Calculated properties

Formula  Symmetry  Case  Method  Remark  Result  observed
BaZrNb<sub>2</sub>O<sub>8</sub>(10-10) surface  P-3m1, No. 164  5.1 Å thick film  DFT-HSE06  -  specific surface energy 1.74 J m⁻²  -
ScPd  Pm-3m  -  DFT-r2SCAN  -  unit-cell edge length a 3.295 Å  a = 3.283 Å (CsCl type)
ordered GaP<sub>0.25</sub>As<sub>0.5</sub>Sb<sub>0.25</sub>  P3m1, No. 156  tellurium incorporated on the antimony sublattice (site 1 of 2), 1/6 substitution  r²SCAN+SOC  doubtful: it includes the strain energy of another functional's geometry  substitutional energy 0.48 eV  -
Ag<sub>2</sub>FeSiS<sub>4</sub>  Pc, No. 7  bismuth incorporated on the silicon sublattice, 1/4 substitution  DFT-HSE06  doubtful: it includes the strain energy of another functional's geometry  substitutional energy 3.00 eV  -
Cd<sub>5</sub>B<sub>3</sub>O<sub>9</sub>F  Cm, No. 8  neutral missing boron atom (site 2 of 2), 36-site supercell  DFT-r2SCAN  -  calculated max. energy gap near E<sub>F</sub> 0.857 eV; calculated energy of the lowest unoccupied state relative to the highest occupied state 0.851 eV  -
A15 Mo<sub>3</sub>Sn  -  lanthanum incorporated on the molybdenum sublattice, 16.7% La substitution  DFT-r2SCAN  -  density of states within about 0.4 eV of the Fermi energy 0.710 states/eV per atom  -
stannite Cu2HgSiTe4  I-42m  Hf substituting for Hg, 1 in 5  DFT-PBEsol  -  calculated energy of the lowest unoccupied state relative to the highest occupied state 0.000 eV  -
MoReS<sub>3</sub>Te  Pm, No. 6  phosphorus incorporated on the sulfur sublattice (site 1 of 3), 16.7% P substitution  HSE06+D3(BJ)  -  density of states within about 0.4 eV of the Fermi energy 0.311 states/eV per atom  -
CuPSe  Pnma, No. 62  -  DFT-PBEsol  -  lowest ω<sub>opt</sub>(Γ) (< 0 if imaginary) 45.06 cm^-1  -
MgSbSe<sub>2</sub>Br(010) surface  C2/m, No. 12  7.9 Å thick film  HISS+SOC  -  ionisation energy 6.51 eV  -
Ti<sub>6</sub>C<sub>5</sub>O  C2/m, No. 12  -  MACE-MPA-0 (machine-learned potential)  without LO-TO splitting  highest optical phonon frequency at Γ 706 cm^-1  -
Zr<sub>3</sub>PbO<sub>8</sub>  I-42m, No. 121  neutral missing zirconium atom (4-fold site), 24-site supercell  DFT-r2SCAN  -  total magnetization of the cell 4 μ_B; maximum site-projected spin moment 0.808 μ_B  -